Within HSE06//r2SCAN+rVV10, the removal of one surface atom as SO2(g) on 1L-MoS2 after S → O exchange of 5.7 S per nm² (surface unit cell of 1.40 nm²) (remark: not checked against measurements; an upper bound) is found to have a removal energy (at the easiest site found, with any ligands taken from the surface) of 8.20 eV.

Fe(CO)5 adsorbate on the (101) surface of α-cristobalite SiO2 with a single silanol coverage of 4.9 per nm² (adsorbed as the whole molecule, 0.61 per square nanometre) was studied in HSE06-D3//r2SCAN+rVV10 (remark: the same calculation in r2SCAN+rVV10 missed its lab check), where its adsorption energy (negative if bound) equals -0.58 eV.

Within r2SCAN with semicore states, an O atom (bonded to 1 In and 2 Ga at 1.86 to 2.19 Å) in a-InGaZnO4 obtained at a quenching rate of 3 K ps⁻¹ (defect-free, melt-quenched sample 2) (remark: such values missed their lab check; a learned potential made the glass) is found to have a quadrupole coupling C_Q of ¹⁷O of 5.79 MHz.

Vacancy-mediated migration of ruthenium in TiAlN2 (space group No. 141) (ordered compound, not a random alloy, X_N–V_N pair (X = migrating atom)) was studied in r²SCAN (remark: not checked against measurements), where its solute-vacancy binding energy (positive if they attract) equals 1.30 eV.

Within r2SCAN-D4//ωB97X-D3(BJ), the gas-phase dissociation SiMe(OH)2 → SiMe(OH) + OH (remark: not checked against measurements) is found to have a bond dissociation energy at 0 K of 4.11 eV.

the ligand-exchange pathway from MoI4 + AlH3 to MoHI3 + AlH2I in the gas phase was studied in ωB97X-D3(BJ), where its Mo-I distance (reacting bond in the first reactant) equals 2.53 Å, its Mo-I Mayer bond order (reacting bond in the first reactant) equals 1.28, its Hirshfeld charge on the Mo in the first reactant equals 0.34 e, its Al-H distance (reacting bond in the second reactant) equals 1.59 Å, its Al-H Mayer bond order (reacting bond in the second reactant) equals 0.95 and its Hirshfeld charge on the Al in the second reactant equals 0.49 e.

the gas-phase reaction Si(nPr)Cl3 → SiHCl3 + propene was studied in PBE0-D3(BJ) (remark: not checked against measurements), where its reaction enthalpy at 298 K equals 149.4 kJ/mol and its reaction entropy at 298 K and 1 bar equals 167 J/(mol K).

A substitutional calcium atom (CaSi) in Si was studied in HSE (remark: a charge may not be stable; not converged with the cell's size), where its transition level above valence band (+1/0) equals 0.45 eV, its transition level below conduction band (+1/0) equals 0.69 eV, its transition level above valence band (0/-1) equals 0.60 eV, its transition level below conduction band (0/-1) equals 0.54 eV, its transition level above valence band (-1/-2) equals 0.92 eV and its transition level below conduction band (-1/-2) equals 0.23 eV.

the aqueous [Zn(H2PO4)2(H2O)3] complex (trigonal bipyramidal, singlet, ligand bound by 2 phosphoryl O, protonated at phosphoryl O ×4; ligand, in any protonation state: phosphate) was studied in ωB97M-V/SMD//B3LYP-D4 with no outer waters, where its intrinsic atomic orbital charge on Zn equals 1.57 e, its mean intrinsic atomic orbital charge per H2PO4 ligand equals -0.86 e, its mean intrinsic atomic orbital charge per water ligand equals 0.05 e and its intrinsic atomic orbital charge on the most positive H equals 0.441 e.

A Ga atom (bonded to 4 O at 1.80 to 1.91 Å) in amorphous InGaZnO_x (In/Ga/Zn molar ratio 4/2/3) (defect-free, melt-quenched sample 6) was studied in r²SCAN (remark: such values missed their lab check; a learned potential made the glass), where its quadrupole coupling C_Q of ⁷¹Ga equals -17.9 MHz and its field-gradient asymmetry η equals 0.78.

interstitial N at the coincidence interface of tetragonal MoSi2(110) with N-terminated TiN(111) (one solute atom per 0.71 nm², matched at 4:9 surface cells, rotated by 0.1°, TiN strained by 0.9% and 0.6%) was studied in r²SCAN (remark: not checked against measurements; an idealized interface, with no sites tried inside the TiN), where its segregation energy from an interstitial site in bulk MoSi2 (negative if bound) (most stable site) equals -3.43 eV.

Within RPBE, a 4-atom Rh cluster on TiN(111), with a full layer of O in the places of the next N (lowest form found, unreacted with the surface) (remark: the same calculation in r2SCAN+rVV10 missed its lab check; rests on an intact structure that is metastable against reacting with the surface; an idealized termination) is found to have a binding energy per atom against isolated adatoms (positive if bound) of 1.11 eV, an energy to detach one atom as an isolated adatom of 2.43 eV, an energy per atom relative to the bulk metal of 2.27 eV, a binding energy per atom against free atoms (positive if bound) of 2.71 eV and an energy to split into adsorbed clusters of 2 and 2 atoms of 3.51 eV.

Within r²SCAN, Y4C5 (space group No. 55) (structure optimized with r2SCAN, axes chosen so that b > a > c) is found to have a product ρλ of resistivity and mean free path (constant mean free path, along a) of 26.1 ×10⁻¹⁶ Ω m², a product ρλ of resistivity and mean free path (constant mean free path, along b) of 23.8 ×10⁻¹⁶ Ω m², a product ρλ of resistivity and mean free path (constant mean free path, along c) of 16.3 ×10⁻¹⁶ Ω m² and a product ρλ of resistivity and mean free path (constant mean free path, from the conductivity's mean over directions) of 21.2 ×10⁻¹⁶ Ω m².

Within scalar-relativistic r2SCAN, an isolated pair of neutral Be and Ru atoms (lowest electronic state found, spin-unrestricted) is found to have a net number of unpaired spins (0.125 Å apart) of 0.00, a net number of unpaired spins (0.15 Å apart) of 0.00, a net number of unpaired spins (0.2 Å apart) of 0.00, a net number of unpaired spins (0.25 Å apart) of 0.00, a net number of unpaired spins (0.3 Å apart) of 0.00 and a net number of unpaired spins (0.35 Å apart) of 0.00.

Within CCSD(T)//PBE0-D3(BJ), the gas-phase reaction HfCl3(NiPr2) → HfCl3(NHiPr) + propene (remark: not checked against measurements) is found to have an activation enthalpy at 298 K (one step) of 283.7 kJ/mol.

Pca2₁ Hf0.5Zr0.5O2 with 6.25% Ti on the cation sites ((001)-oriented film, ε = -1% (biaxial), one Hf15Zr15Ti2O64 special quasirandom structure, monodomain, x1 along the long cell axis, x3 along P referenced to fluorite) was studied in GGA-PBEsol (remark: not checked against measurements), where its piezoelectric constant d33,f of a clamped film (along its normal) equals -3.10 pm/V.